Simulation summary

- GaCuSe₂ (No. 156): DFT-r2SCAN interband ε2 (3 eV) 5.7, interband ε2 (5 eV) 12
- Tl₅Th₃ (No. 63): DFT-r2SCAN interband ε2 (0.5 eV) 69, interband ε2 (0.75 eV) 51, interband ε2 (1 eV) 47, interband ε2 (1.25 eV) 39, interband ε2 (1.5 eV) 31, interband ε2 (2 eV) 26
- NbTaB₃ (No. 63): DFT-r2SCAN interband ε2 (3 eV) 14, interband ε2 (5 eV) 11
- Sc3S4 (C2/m): DFT-r2SCAN interband ε2 (3 eV) 2.6, interband ε2 (5 eV) 7.3
- Ho3InN (Pm-3m): DFT-r2SCAN interband ε2 (0.5 eV) 0.01, interband ε2 (0.75 eV) 0.00, interband ε2 (1 eV) 0.01, interband ε2 (1.25 eV) 5.5, interband ε2 (1.5 eV) 14, interband ε2 (2 eV) 28
- Sn₃RhNi₂Sc₃ (No. 189): DFT-r2SCAN interband ε2 (0.5 eV) 2.1, interband ε2 (0.75 eV) 6.2, interband ε2 (1 eV) 19, interband ε2 (1.25 eV) 20, interband ε2 (1.5 eV) 21, interband ε2 (2 eV) 27
- Sc₄CBi₂ (No. 139): DFT-r2SCAN interband ε2 (0.5 eV) 39, interband ε2 (0.75 eV) 32, interband ε2 (1 eV) 21, interband ε2 (1.25 eV) 13, interband ε2 (1.5 eV) 6.8, interband ε2 (2 eV) 8.9
- RuFeYB₂ (No. 119): DFT-r2SCAN interband ε2 (0.5 eV) 36, interband ε2 (0.75 eV) 40, interband ε2 (1 eV) 36, interband ε2 (1.25 eV) 23, interband ε2 (1.5 eV) 19, interband ε2 (2 eV) 15
- Zn₃Ta (No. 221): DFT-r2SCAN interband ε2 (3 eV) 14, interband ε2 (5 eV) 11
- ScSr₂S₃ (No. 164): DFT-r2SCAN interband ε2 (3 eV) 0.54, interband ε2 (5 eV) 5.4
- BaRh12B6 (R-3m): DFT-r2SCAN interband ε2 (3 eV) 15, interband ε2 (5 eV) 8.1
- GaNi₆Ti (No. 123): DFT-r2SCAN interband ε2 (3 eV) 15, interband ε2 (5 eV) 7.2
- Zn₄HfSr (No. 191): DFT-r2SCAN interband ε2 (3 eV) 11, interband ε2 (5 eV) 5.7
- Au₂PdNb (No. 123): DFT-r2SCAN interband ε2 (0.5 eV) 53, interband ε2 (0.75 eV) 43, interband ε2 (1 eV) 42, interband ε2 (1.25 eV) 42, interband ε2 (1.5 eV) 33, interband ε2 (2 eV) 20
- CaRu2C2 (Fddd): DFT-r2SCAN interband ε2 (3 eV) 16, interband ε2 (5 eV) 8.6
- Zn₄Ni₅Nb (No. 123): DFT-r2SCAN interband ε2 (3 eV) 9.2, interband ε2 (5 eV) 9.2